Formula, Space group, Theory, Average distance between each Hf atom and its closest neighbour [angstrom]
HfTi3N, Amm2, r2SCAN, 2.216